Formula, Space group, Case, Functional, Remark, Result
Pt5NiGe3Si, "Amm2, No. 38", -3% uniaxial strain along [100], MACE-MPA-0 (machine-learned potential), -, volume 15.6 Å³ per atom
In2NP, "P3m1, No. 156", -, PET-OMat-S (machine-learned potential), -, lowest optical phonon at the zone centre (negative if imaginary) 56.02 cm⁻¹
ordered Hf0.5Zr0.5N, "P-6m2, No. 187", P-6m2 order with 50% unlike pairs, DFT (PBEsol), -, volume 11.6 Å³ per atom
Li2NbVF6, "R3, No. 146", +1.12% shear strain between [0001] and [11-20], DFT (PBEsol), doubtful, mean distance to the nearest neighbour 1.983 Å; shortest distance from Li to its first shell of neighbours 1.936 Å; longest distance from Li to its first shell of neighbours 2.113 Å
InGa2As3, "I-4m2, No. 119", +1.2% biaxial strain in the (001) plane, PET-OMAD-S (machine-learned potential), -, "energy relative to the unstrained cell 1.742 meV/atom; mean in-plane stress, positive in tension 0.966 GPa"
LuBiSc2O6, "R32, No. 155", on the lattice of TiBiSc2O6, DFT (PBE), -, mean distance to the nearest neighbour 2.116 Å; mean distance from the Lu site to its 3 nearest neighbours 2.141 Å
AgAu, "R-3m, No. 166", -, DFT (r2SCAN), -, volume 17.4 Å³ per atom
vanadium(IV) sulfide (VS2), -, "sheet, +3% uniaxial strain in its plane, at right angles to a shortest lattice vector", DFT (PBEsol), -, net magnetic moment 0.29 μB per atom
In4Al2P5Sb, "Cm, No. 8", -, DFT (r2SCAN), -, volume 25.2 Å³ per atom
VW3, Cmmm, "+1% biaxial strain in the (001) plane, other dimensions held", DFT (PBE), -, "density of states within about 0.2 eV of the Fermi level 0.500 states/eV per atom; energy relative to the unstrained cell 6.252 meV/atom; mean in-plane stress, positive in tension 6.184 GPa"
monoclinic GaAlO3, -, +1.6% uniaxial strain along [100], DFT (PBEsol), -, longest distance from O to its first shell of neighbours 2.061 Å; mean transverse strain -0.454 %
Sr2TiMnTe6, "P-3m1, No. 164", -, DFT (PBEsol), -, density 6.035 g/cm³; mean distance to the nearest neighbour 2.855 Å; lattice constant a 7.392 Å; lattice constant c 6.068 Å; mean distance from the Mn site to its 8 nearest neighbours 2.764 Å
HgBa2Ca2Cu3O8, P4/mmm, +2.4% uniaxial strain along [100], optB88-vdW, doubtful, density of states within about 0.4 eV of the Fermi level 0.149 states/eV per atom
YScGaN3, "P3m1, No. 156", -, DFT-LDA, -, hole mass (harmonic mean over directions) 0.592 m_e
CoCuSbP, "P3m1, No. 156", -, DFT (PBE), -, lattice constant a 3.691 Å; lattice constant c 5.427 Å; density 7.139 g/cm³; mean distance to the nearest neighbour 2.376 Å; shortest distance from Co to its first shell of neighbours 2.274 Å; longest distance from Co to its first shell of neighbours 2.574 Å
GeSSe, "P3m1, No. 156", -, DFT-LDA, -, formation energy -0.27 eV per atom